Simulation summary

1. Al3InMg2O8 in #8: DFT (PBE) cell length a 16.93 Å, b-axis lattice constant 3.204 Å, c-axis lattice parameter 5.576 Å, ρ_calc 4.116 g/cm3, average nearest-neighbor distance 1.925 Å, β (conventional cell) 96.69 degrees
2. Sn3Ge5 in P3m1: DFT (PBEsol) cell length a 4.241 Å, c-axis lattice parameter 13.92 Å